Calculated properties

r²SCAN run on hexagonal AlZnZr4N2 (space group #187) (remark: metallic, and in good metals electrons carry most of the heat) finished: bulk-to-shear modulus ratio = 1.55, longitudinal speed of sound = 6.60 km s⁻¹, shear wave velocity = 3.89 km s⁻¹, average sound speed v_avg = 4.31 km s⁻¹, Debye temperature θ_D = 506 K, lower limit of lattice thermal conductivity = 1.2 W/m·K